When MgZnV2O6 (Amm2, #38) is calculated with PBEsol, the electron effective mass m* is 1.83 mₑ.
When B4P3Sb (I-42m) is calculated with HLE16, the electron effective mass m* is 0.35 mₑ.
When CsRbPdSe2 (Imm2, #44) is calculated with TM, the electron effective mass m* is 0.75 mₑ.
We ran PBEsol on Cd8Zr3TiO16 (P2) and found that its electron effective mass m* is 0.35 mₑ.
We ran HSE06 on ilmenite-type zinc metagermanate (R-3, #148) and found that its electron effective mass m* is 0.27 mₑ.
When SrSbO3 (C2/m, #12) is calculated with HSE06, the electron effective mass m* is 0.34 mₑ.
We ran MVS on Li2AgAsSe3S (Cm, #8) and found that its electron effective mass m* is 0.51 mₑ.
When SiGeC2 (Cm) is calculated with GFN1-xTB (tight binding), the electron effective mass m* is 0.57 mₑ.